r²SCAN predicts that an In atom (bonded to 5 O; to 6 O without the defect; 2.36 Å from the defect) at an O vacancy (charge +2; the missing O was bonded to 2 In and 2 Zn; nearest metals In at 2.4 Å, Zn at 2.4 Å, In at 2.4 Å, Zn at 2.5 Å and Zn at 3.2 Å) in amorphous InGaZnO$_{4}$ cooled from the melt at 270 K/ps (remark: such values missed their lab check, which had only other elements; a learned potential made the glass) has a ¹¹⁵In quadrupolar coupling constant C_Q of -289 MHz and an electric-field-gradient (EFG) asymmetry η of 0.48.